hydroxylated (0001) surface of wurtzite ZnO with 5.6 bridging OH groups per nm², surface Zn atom (bonded to 3 O, and to N of the adsorbate; 1.1 Å below the adsorbate-free surface's top heavy atom; one of 2 alike) beside the adsorbed product of the step O-H* + ZrCp(NMe2)3 → O-Zr(C5H5)(NMe2)2* + HNMe2, surface concentration Γ = 0.92 nm⁻² by PBEsol ΔSCF on r2SCAN+rVV10 geometries (remark: its lab check passed, but had no case like this; the slab has an unscreened polarization field; the slab's own field lowers the top's lines by roughly 0.2 eV against the substrate's; the product may have lower forms) → core-level Zn 2p3/2 binding-energy shift (relative to the substrate's own line) 0.00 eV
monoclinic HfO$_{2}$(001) after amination, with bridge-bonded NH$_{2}$ at 3.8 nm⁻² and bridge-bonded OH at 3.8 nm⁻², F atom (bonded to N of the surface) of reacted F2 (split into F (on N) and F (on Hf)), surface concentration Γ = 0.95 nm⁻² by r2SCAN+rVV10 (remark: the surface is metastable, as it has a lower form; other products may be lower) → bond length F-N (to the surface) 1.43 Å, height above the adsorbate-free surface's top heavy atom 1.8 Å
Si0.5Ge0.5(100)-(2×1), with one F on each dimer atom, etch step (*Ge)(*Si)SiF2 + H(g) → (*Ge)SiHF2 + *Si• (H• breaking the Si-Si back bond; once the site has reacted with 1 F2), at a site with one Si that starts bonded to F at 1.59, F at 1.59, Si at 2.34 and Ge at 2.38 Å, whose 2.34 Å bond breaks, 1.22 nm² cell by r2SCAN+rVV10 (remark: one random arrangement of the alloy) → zero-point correction to the reaction energy (from the separated reactants to the product) 0.21 eV
BN (boron nitride) (F-43m, cubic), boron-site titanium, charge -1, spin 1, about Td symmetry, nucleus: N with 3 B at 1.49 Å and 1 Ti at 1.89 Å, 1.89 Å from the atom with the most spin, mean of 4 alike by DD-PBE0 on HSE06 geometries → isotropic ¹⁴N hyperfine coupling a -3.01 MHz, axial ¹⁴N hyperfine coupling b (A∥ = a + 2b) -0.04 MHz, quadrupole coupling eQVzz/h of ¹⁴N -3.41 MHz, net spin on the atom (in its Voronoi cell) 0.042 electrons
an O vacancy near the interface of GeO2 on Ge(001), 1.9 Å into the amorphous GeO2 from interface 1, total charge 0, reaction: Ge-Ge + H2O → Ge-OH + H-Ge by HISS (remark: one path at one site in one model; may include a change elsewhere in the stack; more than one step, with one saddle converged; not checked against measurements) → energy of the transition state relative to the neutral site alone and H2O in the gas 1.75 eV
solid Fe(C8H10O4)(CO)3 (C8H10O4 has SMILES C=C(C(=C)C(=O)OC)C(=O)OC), molecular solid, space group: P21/c, formula units per primitive cell: 4 by rev-vdW-DF2 (remark: this method missed its lab check on differences between like compounds; probably too high, as the crystal has no thermal expansion or disorder) → sublimation entropy at 298 K and 1 bar 237 J/(mol K)
C diffusion along the Σ3 (112)[1-10] symmetric tilt grain boundary in fcc Ir by RPBE (remark: the same calculation in r2SCAN missed its lab check) → migration barrier of the interstitial C (along [1-10]) 0.41 eV, migration barrier of the interstitial C (along [11-1]) 1.64 eV
RhSi (rhodium silicide) (Pnma, orthorhombic), chromium at an interstitial site by r2SCAN meta-GGA (remark: not checked against measurements) → solution energy (against bulk Cr) 3.25 eV
a-InZnO (In:Zn = 5:1), In atom (neighbours O at 2.06, 2.10, 2.11, 2.15 and 2.22 Å; nearest metal In at 3.14 Å; 2.58 Å from the defect) at interstitial H (charge +1; as a hydroxyl; nearest metals In at 2.6 Å, In at 2.6 Å, In at 2.6 Å, In at 2.8 Å and In at 3.4 Å) by HSE06 ΔSCF on r2SCAN geometries (remark: not checked against measurements; a learned potential made the glass; without the cell's charged background, about 0.2 eV higher per unit of positive charge) → core-level In 3d binding-energy shift (relative to its element's mean in the defect-free film) -0.08 eV
zinc-blende aluminum phosphide, aluminum-site niobium by DD-RSH-CAM → highest stable charge 2 e, lowest stable charge 0.00 e
chlorinated α-Al$_{2}$O$_{3}$(0001), with 5.1 terminal Cl and 5.1 bridging OH per nm², reaction O-H* + SiH(NMe2)3 → O-SiH(NMe2)2* + HNMe2 (first ligand exchange), 1.37 nm² surface cell by RPBE//r2SCAN+rVV10 (remark: r2SCAN+rVV10 missed its lab check on barriers) → activation barrier (from an intermediate) 4.81 eV, transition-state energy (relative to the separated reactants) 4.04 eV, reverse barrier (from an intermediate) 3.03 eV
gaseous Ti(GeH3)(NMe2)3, name: tris(dimethylamido)(germyl)titanium by r2SCAN-D4//ωB97X-D3(BJ) (remark: not checked against measurements) → vertical ionization energy 7.58 eV, adiabatic ionization energy 7.06 eV, vertical electron affinity -0.06 eV, adiabatic electron affinity 0.64 eV, anion vertical detachment energy 1.16 eV
beta-gallium(III) oxide, gallium-site indium paired with an oxygen vacancy, ground-state configuration in each charge state by HSE06 hybrid DFT (remark: the pair may not be bound; not checked against measurements) → lowest principal value of the elastic dipole (positive if it expands the crystal) (charge +2, Fermi level at the valence band top) 9.6 eV, middle principal value of the elastic dipole (positive if it expands the crystal) (charge +2, Fermi level at the valence band top) 16.6 eV, highest principal value of the elastic dipole (positive if it expands the crystal) (charge +2, Fermi level at the valence band top) 17.8 eV
aqueous cleavage of the Ga-O bond of Ga(OH)2(H2O)-OIn(OH)2(H2O) (a cluster model of an oxide of In, Ga, Zn or Sn, such as IGZO or ITO) by oxalic acid, microsolvated by 3 extra waters, 1 mol/L etchant, metal binds the entering ligand first by PBE0-D3(BJ)/SMD//B3LYP-D4 (remark: this method missed its lab check; includes the metal's uptake of water; the metal may hold too few waters; forms with a further bridge, which can be much lower, were left out) → Gibbs energy of the reactant complex relative to the separated reactants (25 °C) -37.6 kJ/mol, Gibbs energy of the first transition state relative to the separated reactants (Ga-O forms, 25 °C) -34.2 kJ/mol, Gibbs energy of the intermediate relative to the separated reactants (with the bond whole and a new group other than water on the metal, 25 °C) -58.9 kJ/mol, Gibbs energy of the second transition state relative to the separated reactants (Ga-O breaks, 25 °C) -7.9 kJ/mol, Gibbs energy of the product complex relative to the separated reactants (25 °C) -42.8 kJ/mol
α-cristobalite SiO$_{2}$(101) slab with 4.9 single Si–OH groups per square nanometer of surface, reaction O-H* + GeCl4 + pyridine → O-GeCl3* + pyridine·HCl (first ligand exchange), 1.63 nm² supercell by r2SCAN+rVV10 (remark: not checked against measurements) → co-adsorption energy of both molecules before reaction (negative if bound) -1.40 eV, reaction energy (from the separated reactants to the separated products) -0.33 eV, reaction energy (from the separated reactants to the separated products, at the best site found) -0.53 eV, reaction energy (from the separated reactants to the adsorbed products, before desorption) -1.68 eV, desorption energy of the gaseous product 1.35 eV
a-Mo$_{48}$Si$_{12}$N$_{40}$, formed by rapid cooling of the melt by r2SCAN on PBEsol geometries (remark: a learned potential made the glass) → density of states at the Fermi level 0.43 states/(eV atom)